crystal & space group & case & method & remark & result \\
\hline
orthorhombic Sb$_{2}$O$_{2}$(SO$_{4}$) & P2$_{1}$2$_{1}$2, no. 18 & - & r²SCAN+rVV10 & - & monolayer thickness excluding van der Waals radii 3.43 angstrom; centre-to-centre layer separation in the crystal 4.96 angstrom; closest interlayer contact distance 2.93 angstrom \\
beta-Si$_{3}$N$_{4}$ & - & O$_{\mathrm{N}}$-C$_{\mathrm{Si}}$ complex & r²SCAN & some electrons of C_Si–O_N(-3) may be the host's own; C_Si–O_N(-7) can rearrange into a lower defect; the host may rearrange around C_Si–O_N(-7); C_Si–O_N(-7) may not be converged; some electrons of C_Si–O_N(-7) may be the host's own & (7-/3-) transition level above the valence band 4.84 eV \\